Calculated properties

With DFT (PBEsol), we obtain for monoclinic ordered CdI1.5Cl1.5 [C2, No. 5] (remark: doubtful: the cell and its end members may not have kept one structure) an alloy formation enthalpy from the C2 parent compounds CdI3 and CdCl3 of -35.51 meV per atom.